First-principles data

gaseous SiClI3, name: chlorotriiodosilane / ωB97X-D3(BJ) / Hirshfeld charge on the Si atom: 0.20 e / Hirshfeld charge on the Cl atom: -0.09 e / Hirshfeld charge on each I atom: -0.04 e
gaseous SnMe2(NMe2), name: (dimethylamido)dimethyltin / ωB97M-V//ωB97X-D3(BJ) / Sn 5p share of the extra electron's orbital in the relaxed anion: 52 % / Sn 5s share of the extra electron's orbital in the relaxed anion: 23 % / C 2p share of the extra electron's orbital in the relaxed anion: 14 % / H 1s share of the extra electron's orbital in the relaxed anion: 5 % / root-mean-square radius of the extra electron's orbital in the relaxed anion: 2.0 Å
gas-phase fragmentation [Fe(CO)4(NH3)]⁻ (weakly associated fragments) → [Fe(CO)3(NH3)]⁻ + CO / ωB97M-V//ωB97X-D3(BJ) (remark: not checked against measurements; the double hybrid and the other functionals disagree; spin-contaminated) / dissociation energy at 0 K: 1.74 eV
Br adatom on a bare W(110) slab, adsorbate density 0.88 nm^-2 / r2SCAN+rVV10 / shortest bond from adsorbate Br to surface W: 2.64 Å
α-cristobalite SiO2(101) with 4.9 single silanols per nm², O atom (in a molecule with no bond to the surface; bonded to H and P; donating an H bond to O; one of 2 alike) of intact adsorbed BuPO3H2, coverage 0.61 per nm² / r2SCAN on r2SCAN+rVV10 geometries / Bader charge of O (ground state): -1.47 e / Bader charge of O (with the core hole, counting its charge): -0.85 e / adsorbate's gain of Bader electrons with the core hole (which overstates the charge transfer): 0.10 / range of the initial-state O 1s shifts over the like atoms (highest less lowest): 0.21 eV
zinc blende GaN with Mg on 12.5% of the cation sites and Ti on 12.5% of the cation sites, stress-free, one quasi-random Ga36Mg6Ti6N48 cell / DFT (LDA) (remark: not checked against measurements) / energy relative to the wurtzite phase: -0.9 meV per formula unit
one Co atom on suspended single-layer 1T-PtS2 with a closest-spaced pair of V_S, one per face / HSE06+rVV10 on r2SCAN+rVV10 geometries (remark: the same calculation in r2SCAN+rVV10 missed its lab check; the saddle is unconfirmed; the empty opening is metastable) / energy relative to the free atom (at the transition state for passing through): -3.03 eV / energy relative to an adatom on the pristine sheet (at the transition state for passing through): -1.35 eV
amorphous Si2N2O network, reaction Si-N + NH3 → Si-NH2 + H-N of one molecule with one Si-N bond, one bond chosen as representative, 1.72 Å long, coordination 4 N at the attacked Si and 3 Si at the leaving N, angles to the bond at that N 118° and 128° / rev-vdW-DF2 on r2SCAN+rVV10 geometries (remark: barely checked against measurements; a learned potential made the glass; probably about 0.2 eV too low, to judge by coupled cluster on molecules; the attacked bond doesn't fully break) / transition-state energy (relative to the free gas and the empty glass): 2.71 eV / activation barrier (from the molecule's lowest state beside the bond): 1.91 eV
polar orthorhombic (Pca21) ZrO2 with Ti on 12.5% of the cation sites, ε_biax = +2%, (111) film, one Zr28Ti4O64 SQS, monodomain, axes: 1 long, 3 along P (P = 0 in fluorite) / DFT (PBEsol) (remark: not checked against measurements) / piezoelectric constant d33,f of a clamped film (along its normal): -1.92 pm/V
one Cl atom replacing one O atom in a-InGaZnO4, E_F = E_CBM, chemical potentials from ½Cl2 and ½O2, O site with bonds of 1.90 Å to Ga, 2.13 Å to Zn, and 2.18 and 2.25 Å to In before substitution / HSE06 (relaxed in HSE06) (remark: a learned potential made the glass; not checked against measurements; one site in one model; includes a lasting rearrangement of the glass) / formation energy (charge +1): 1.65 eV
monoclinic (P21/c) Hf0.5Zr0.5O2 with Ba on 6.25% of the cation sites and compensating vacancies on 3.12% of the O sites, clamped to the polar phase's (001) plane at +2% biaxial strain, in its own lowest orientation, one quasi-random Hf15Zr15Ba2O62 cell / HSE06 on r2SCAN+rVV10 geometries (remark: not checked against measurements) / calculated band gap (counting any defect levels): 5.37 eV
amorphous 1:4:1 indium-gallium-zinc oxide, H atom (of a hydroxyl; nearest O at 0.970 and 2.44 Å; its O has Ga at 1.94 Å (which has 4 O), Zn at 2.04 Å (4 O)) at interstitial H (charge +1; as a hydroxyl; nearest metals Ga at 2.5 Å, Zn at 2.5 Å, In at 3.0 Å, Ga at 3.4 Å and In at 3.4 Å) / DFT (r2SCAN) (remark: such values missed their lab check, which had only other elements; a learned potential made the glass) / quadrupole coupling C_Q of ²H: 0.289 MHz / field-gradient asymmetry η: 0.03
2L BN (parallel stacking, Ab Bc → Ab Ca sliding), -2% in-plane biaxial strain, sites labeled bottom to top, uppercase for anions and lowercase for cations / rev-vdW-DF2 (remark: not checked against measurements; sensitive to the choice of valence shells) / energy of a shear domain wall (Frenkel-Kontorova model): 0.691 eV/nm / energy of a tensile domain wall (Frenkel-Kontorova model): 1.146 eV/nm / width of a tensile domain wall (Frenkel-Kontorova model): 11.89 nm
an O vacancy near the interface of amorphous Al2O3 on bixbyite In2O3(001), 0.1 Å into the amorphous Al2O3 from interface 1, at a site bonded to 2 Al + 2 In / TASK (remark: one site in one model; a nearby site is lower; a lower state of another sort isn't counted; includes a wider rearrangement of the stack; not converged with the cell's size; a lower structure may be missing; the same calculation in HSE06 missed its lab check) / transition level above valence band of bixbyite In2O3 (+2/0): 2.28 eV
non-crystalline Ga-Zn oxide of metal composition Ga:Zn = 1:5, O atom (bonded to 4 Zn; 2.79 Å from the defect) at an O vacancy holding two H (charge 0; as two H on metals; the missing O was bonded to 4 Zn; nearest metals Zn at 1.7 Å, Zn at 1.8 Å, Zn at 2.8 Å, Zn at 2.9 Å and Zn at 3.7 Å) / HSE06 on r2SCAN geometries (remark: such values missed their lab check; a learned potential made the glass) / quadrupole coupling C_Q of ¹⁷O: 2.33 MHz
PdSrTl2 (space group Cmcm), structure optimized with r2SCAN, axes chosen so that b > c > a / DFT (r2SCAN) / ballistic conductance per area (across the (111) plane): 0.502 ×10¹⁵ S/m²